crystal; space group; theory; result
orthorhombic ordered TlTe0.5S1.5; Pnma, #62; r2SCAN, of the electrons alone, at long wavelengths; "birefringence 0.164; refractive index 2.669"
orthorhombic ordered Zr0.5Ti0.5O2; Pca2_1, #29; r2SCAN; magnetic moment 0.0 μB per atom